Pd16Ni16NaSi32 (Cm, #8), spin polarization neglected | r2SCAN | calculated band gap 0.00 eV
L12 Al3Ho, (111) slab | r2SCAN | E_surf 1.35 J/m²